Computed values

According to PBEsol on HSE06 geometries, substitutional Co on the Ge site in rutile germania [P4₂/mnm] (charge -2, spin 3/2, about D2h symmetry, nucleus: Ge with 6 O at 1.81 to 1.93 Å, 2.84 Å from the atom with the most spin, mean of 2 alike) has a ⁷³Ge quadrupolar coupling constant of -28.4 MHz and a net unpaired spin inside the atomic Voronoi polyhedron of -0.002 electrons.